First-principles data

## ZrAu3 (Pmmn), (010) top surface, current in that plane and perpendicular to [100], single crystal with fully diffuse surfaces, with the a axis shorter than b
r2SCAN + a Boltzmann size-effect model results
remark: not checked against measurements; its bulk resistivity comes from a calculation that missed its lab check
resistivity of a 5 nm wide square wire at 295 K: 78.3 uOhm cm
resistivity of a 10 nm wide square wire at 295 K: 60.1 uOhm cm
resistivity of a 20 nm wide square wire at 295 K: 50.9 uOhm cm

## Al4Ca (I4/mmm), (111) top surface, current along [1-10], single crystal with fully diffuse surfaces
r2SCAN + a Boltzmann size-effect model results
remark: not checked against measurements; its bulk resistivity comes from a calculation that missed its lab check
resistivity of a 5 nm wide square wire at 295 K: 45.4 uOhm cm
resistivity of a 10 nm wide square wire at 295 K: 31.4 uOhm cm
resistivity of a 20 nm wide square wire at 295 K: 24.4 uOhm cm

## Ni2In3 (P-3m1), (11-20) top surface, current in that plane and perpendicular to [0001], single crystal with fully diffuse surfaces
r2SCAN + a Boltzmann size-effect model results
remark: not checked against measurements; its bulk resistivity comes from a calculation that missed its lab check
resistivity of a 5 nm wide square wire at 295 K: 28.4 uOhm cm
resistivity of a 10 nm wide square wire at 295 K: 17.4 uOhm cm
resistivity of a 20 nm wide square wire at 295 K: 11.8 uOhm cm

## fluorite-type PtGa2, (111) top surface, current in that plane and perpendicular to [10-1], single crystal with fully diffuse surfaces
r2SCAN + a Boltzmann size-effect model results
remark: not checked against measurements; its bulk resistivity comes from a calculation that missed its lab check
resistivity of a 5 nm wide square wire at 295 K: 25.8 uOhm cm
resistivity of a 10 nm wide square wire at 295 K: 18.0 uOhm cm
resistivity of a 20 nm wide square wire at 295 K: 14.2 uOhm cm

## TiRe (Pm-3m), averaged over orientations, single crystal with fully diffuse surfaces
PBEsol + a Boltzmann size-effect model results
remark: not checked against measurements; its bulk resistivity comes from a calculation that missed its lab check
resistivity of a 5 nm wide square wire at 295 K: 17.4 uOhm cm
resistivity of a 10 nm wide square wire at 295 K: 11.4 uOhm cm
resistivity of a 20 nm wide square wire at 295 K: 8.27 uOhm cm
resistivity of a 50 nm wide square wire at 295 K: 6.43 uOhm cm

## NiAs-type AuSn, averaged over orientations, single crystal with fully diffuse surfaces
r2SCAN + a Boltzmann size-effect model results
remark: not checked against measurements; its bulk resistivity comes from a calculation that missed its lab check
resistivity of a 5 nm wide square wire at 295 K: 33.7 uOhm cm
resistivity of a 10 nm wide square wire at 295 K: 22.5 uOhm cm
resistivity of a 20 nm wide square wire at 295 K: 16.9 uOhm cm
resistivity of a 50 nm wide square wire at 295 K: 13.7 uOhm cm

## δ′-Al3Li (Pm-3m), averaged over orientations, single crystal with fully diffuse surfaces
RPBE + a Boltzmann size-effect model results
remark: not checked against measurements; its bulk resistivity comes from a calculation that missed its lab check
resistivity of a 5 nm wide square wire at 295 K: 21.0 uOhm cm
resistivity of a 10 nm wide square wire at 295 K: 13.0 uOhm cm
resistivity of a 20 nm wide square wire at 295 K: 8.94 uOhm cm
resistivity of a 50 nm wide square wire at 295 K: 6.49 uOhm cm

## ε-Cu3Sn (Pmmn), (011) top surface, current in that plane and perpendicular to [100], single crystal with fully diffuse surfaces, with the a axis shorter than b
r2SCAN + a Boltzmann size-effect model results
remark: not checked against measurements; its bulk resistivity comes from a calculation that missed its lab check
resistivity of a 5 nm wide square wire at 295 K: 23.4 uOhm cm
resistivity of a 10 nm wide square wire at 295 K: 15.1 uOhm cm
resistivity of a 20 nm wide square wire at 295 K: 10.8 uOhm cm

## C15 HfMo2, (110) top surface, current in that plane and perpendicular to [1-10], single crystal with fully diffuse surfaces
r2SCAN + a Boltzmann size-effect model results
remark: not checked against measurements; its bulk resistivity comes from a calculation that missed its lab check
resistivity of a 5 nm wide square wire at 295 K: 38.0 uOhm cm
resistivity of a 10 nm wide square wire at 295 K: 25.0 uOhm cm
resistivity of a 20 nm wide square wire at 295 K: 18.3 uOhm cm

## Ti2Rh (I4/mmm), (111) top surface, current along [1-10], single crystal with fully diffuse surfaces
r2SCAN + a Boltzmann size-effect model results
remark: not checked against measurements; its bulk resistivity comes from a calculation that missed its lab check
resistivity of a 5 nm wide square wire at 295 K: 25.8 uOhm cm
resistivity of a 10 nm wide square wire at 295 K: 17.1 uOhm cm
resistivity of a 20 nm wide square wire at 295 K: 12.5 uOhm cm

## Cu2Sb (P4/nmm), (100) top surface, current in that plane and perpendicular to [010], single crystal with fully diffuse surfaces
r2SCAN + a Boltzmann size-effect model results
remark: not checked against measurements; its bulk resistivity comes from a calculation that missed its lab check
resistivity of a 5 nm wide square wire at 295 K: 46.7 uOhm cm
resistivity of a 10 nm wide square wire at 295 K: 28.3 uOhm cm
resistivity of a 20 nm wide square wire at 295 K: 19.2 uOhm cm

## C40 NbSi2 (P6_222), (0001) top surface, current along [11-20], single crystal with fully diffuse surfaces
r2SCAN + a Boltzmann size-effect model results
remark: not checked against measurements; its bulk resistivity comes from a calculation that missed its lab check
resistivity of a 5 nm wide square wire at 295 K: 70.4 uOhm cm
resistivity of a 10 nm wide square wire at 295 K: 55.3 uOhm cm
resistivity of a 20 nm wide square wire at 295 K: 47.4 uOhm cm

## YCo2Si2 (I4/mmm), averaged over orientations, single crystal with fully diffuse surfaces
RPBE + a Boltzmann size-effect model results
remark: not checked against measurements; its bulk resistivity comes from a calculation that missed its lab check
resistivity of a 5 nm wide square wire at 295 K: 46.2 uOhm cm
resistivity of a 10 nm wide square wire at 295 K: 31.0 uOhm cm
resistivity of a 20 nm wide square wire at 295 K: 23.2 uOhm cm
resistivity of a 50 nm wide square wire at 295 K: 18.7 uOhm cm

## α-ThSi2-type LaSi2, (111) top surface, current along [1-10], single crystal with fully diffuse surfaces
r2SCAN + a Boltzmann size-effect model results
remark: not checked against measurements; its bulk resistivity comes from a calculation that missed its lab check
resistivity of a 5 nm wide square wire at 295 K: 51.6 uOhm cm
resistivity of a 10 nm wide square wire at 295 K: 36.3 uOhm cm
resistivity of a 20 nm wide square wire at 295 K: 28.8 uOhm cm

## Au3In (Pmmn), (111) top surface, current along [10-1], single crystal with fully diffuse surfaces, with the a axis shorter than b
r2SCAN + a Boltzmann size-effect model results
remark: not checked against measurements; its bulk resistivity comes from a calculation that missed its lab check
resistivity of a 5 nm wide square wire at 295 K: 31.0 uOhm cm
resistivity of a 10 nm wide square wire at 295 K: 20.6 uOhm cm
resistivity of a 20 nm wide square wire at 295 K: 15.5 uOhm cm

## VIr3 (Pm-3m), (001) top surface, current in that plane and perpendicular to [100], single crystal with fully diffuse surfaces
r2SCAN + a Boltzmann size-effect model results
remark: not checked against measurements; its bulk resistivity comes from a calculation that missed its lab check
resistivity of a 5 nm wide square wire at 295 K: 33.7 uOhm cm
resistivity of a 10 nm wide square wire at 295 K: 22.1 uOhm cm
resistivity of a 20 nm wide square wire at 295 K: 16.3 uOhm cm

## rock-salt HfN, averaged over orientations, single crystal with fully diffuse surfaces
r2SCAN + spin-orbit coupling + a Boltzmann size-effect model results
remark: not checked against measurements; its bulk resistivity comes from a calculation that missed its lab check
resistivity of a 5 nm wide square wire at 295 K: 29.2 uOhm cm
resistivity of a 10 nm wide square wire at 295 K: 22.3 uOhm cm
resistivity of a 20 nm wide square wire at 295 K: 19.0 uOhm cm
resistivity of a 50 nm wide square wire at 295 K: 17.2 uOhm cm

## beta1-PdZn, (101) top surface, current in that plane and perpendicular to [010], single crystal with fully diffuse surfaces
r2SCAN + a Boltzmann size-effect model results
remark: not checked against measurements; its bulk resistivity comes from a calculation that missed its lab check
resistivity of a 5 nm wide square wire at 295 K: 25.6 uOhm cm
resistivity of a 10 nm wide square wire at 295 K: 14.5 uOhm cm
resistivity of a 20 nm wide square wire at 295 K: 8.92 uOhm cm

## Y2Rh3Ge (R-3m), averaged over orientations, single crystal with fully diffuse surfaces
r2SCAN + a Boltzmann size-effect model results
remark: not checked against measurements; its bulk resistivity comes from a calculation that missed its lab check
resistivity of a 5 nm wide square wire at 295 K: 66.3 uOhm cm
resistivity of a 10 nm wide square wire at 295 K: 48.6 uOhm cm
resistivity of a 20 nm wide square wire at 295 K: 39.9 uOhm cm
resistivity of a 50 nm wide square wire at 295 K: 34.9 uOhm cm

## MgAu2Ga (P6_3/mmc), (10-11) top surface, current in that plane and perpendicular to [-12-10], single crystal with fully diffuse surfaces
r2SCAN + a Boltzmann size-effect model results
remark: not checked against measurements; its bulk resistivity comes from a calculation that missed its lab check
resistivity of a 5 nm wide square wire at 295 K: 70.0 uOhm cm
resistivity of a 10 nm wide square wire at 295 K: 43.8 uOhm cm
resistivity of a 20 nm wide square wire at 295 K: 30.3 uOhm cm

## HfNi2Si2 (I4/mmm), (100) top surface, current along [010], single crystal with fully diffuse surfaces
r2SCAN + a Boltzmann size-effect model results
remark: not checked against measurements; its bulk resistivity comes from a calculation that missed its lab check
resistivity of a 5 nm wide square wire at 295 K: 44.9 uOhm cm
resistivity of a 10 nm wide square wire at 295 K: 29.6 uOhm cm
resistivity of a 20 nm wide square wire at 295 K: 22.1 uOhm cm

## Heusler AgAuZn2, (111) top surface, current along [10-1], single crystal with fully diffuse surfaces
r2SCAN + a Boltzmann size-effect model results
remark: not checked against measurements; its bulk resistivity comes from a calculation that missed its lab check
resistivity of a 5 nm wide square wire at 295 K: 24.8 uOhm cm
resistivity of a 10 nm wide square wire at 295 K: 15.4 uOhm cm
resistivity of a 20 nm wide square wire at 295 K: 10.7 uOhm cm

## A15 Mo3Ge, averaged over orientations, single crystal with fully diffuse surfaces
PBEsol + a Boltzmann size-effect model results
remark: not checked against measurements; its bulk resistivity comes from a calculation that missed its lab check
resistivity of a 5 nm wide square wire at 295 K: 32.6 uOhm cm
resistivity of a 10 nm wide square wire at 295 K: 23.3 uOhm cm
resistivity of a 20 nm wide square wire at 295 K: 18.8 uOhm cm
resistivity of a 50 nm wide square wire at 295 K: 16.2 uOhm cm

## AuGa2 (Fm-3m), (110) top surface, current in that plane and perpendicular to [1-10], single crystal with fully diffuse surfaces
r2SCAN + a Boltzmann size-effect model results
remark: not checked against measurements; its bulk resistivity comes from a calculation that missed its lab check
resistivity of a 5 nm wide square wire at 295 K: 28.4 uOhm cm
resistivity of a 10 nm wide square wire at 295 K: 19.6 uOhm cm
resistivity of a 20 nm wide square wire at 295 K: 14.9 uOhm cm

## MoPt (Pmma), (001) top surface, current in that plane and perpendicular to [010], single crystal with fully diffuse surfaces
r2SCAN + a Boltzmann size-effect model results
remark: not checked against measurements; its bulk resistivity comes from a calculation that missed its lab check
resistivity of a 5 nm wide square wire at 295 K: 26.8 uOhm cm
resistivity of a 10 nm wide square wire at 295 K: 21.5 uOhm cm
resistivity of a 20 nm wide square wire at 295 K: 18.7 uOhm cm

## Ca2Pd3Ge (R-3m), (10-10) top surface, current along [-12-10], single crystal with fully diffuse surfaces
r2SCAN + a Boltzmann size-effect model results
remark: not checked against measurements; its bulk resistivity comes from a calculation that missed its lab check
resistivity of a 5 nm wide square wire at 295 K: 67.1 uOhm cm
resistivity of a 10 nm wide square wire at 295 K: 42.8 uOhm cm
resistivity of a 20 nm wide square wire at 295 K: 30.0 uOhm cm

## Cu2HfIn (Fm-3m), averaged over orientations, single crystal with fully diffuse surfaces
r2SCAN + a Boltzmann size-effect model results
remark: not checked against measurements; its bulk resistivity comes from a calculation that missed its lab check
resistivity of a 5 nm wide square wire at 295 K: 37.9 uOhm cm
resistivity of a 10 nm wide square wire at 295 K: 25.0 uOhm cm
resistivity of a 20 nm wide square wire at 295 K: 18.5 uOhm cm
resistivity of a 50 nm wide square wire at 295 K: 14.9 uOhm cm

## Al5Mo (R-3c), averaged over orientations, single crystal with fully diffuse surfaces
RPBE + a Boltzmann size-effect model results
remark: not checked against measurements; its bulk resistivity comes from a calculation that missed its lab check
resistivity of a 5 nm wide square wire at 295 K: 66.6 uOhm cm
resistivity of a 10 nm wide square wire at 295 K: 44.2 uOhm cm
resistivity of a 20 nm wide square wire at 295 K: 32.8 uOhm cm
resistivity of a 50 nm wide square wire at 295 K: 26.1 uOhm cm

## YAu2Si2 (I4/mmm), (001) top surface, current in that plane and perpendicular to [100], single crystal with fully diffuse surfaces
r2SCAN + a Boltzmann size-effect model results
remark: not checked against measurements; its bulk resistivity comes from a calculation that missed its lab check
resistivity of a 5 nm wide square wire at 295 K: 53.0 uOhm cm
resistivity of a 10 nm wide square wire at 295 K: 35.3 uOhm cm
resistivity of a 20 nm wide square wire at 295 K: 26.5 uOhm cm

## Ti2SnC MAX phase, (10-10) top surface, current in that plane and perpendicular to [-12-10], single crystal with fully diffuse surfaces
r2SCAN + a Boltzmann size-effect model results
remark: not checked against measurements; its bulk resistivity comes from a calculation that missed its lab check
resistivity of a 5 nm wide square wire at 295 K: 52.8 uOhm cm
resistivity of a 10 nm wide square wire at 295 K: 41.8 uOhm cm
resistivity of a 20 nm wide square wire at 295 K: 35.2 uOhm cm

## Cu2Al3 (P-3m1), (0001) top surface, current along [11-20], single crystal with fully diffuse surfaces
r2SCAN + a Boltzmann size-effect model results
remark: not checked against measurements; its bulk resistivity comes from a calculation that missed its lab check
resistivity of a 5 nm wide square wire at 295 K: 35.3 uOhm cm
resistivity of a 10 nm wide square wire at 295 K: 20.6 uOhm cm
resistivity of a 20 nm wide square wire at 295 K: 13.2 uOhm cm

## ScGe (Cmcm), (001) top surface, current in that plane and perpendicular to [100], single crystal with fully diffuse surfaces
r2SCAN + a Boltzmann size-effect model results
remark: not checked against measurements; its bulk resistivity comes from a calculation that missed its lab check
resistivity of a 5 nm wide square wire at 295 K: 111 uOhm cm
resistivity of a 10 nm wide square wire at 295 K: 69.7 uOhm cm
resistivity of a 20 nm wide square wire at 295 K: 49.8 uOhm cm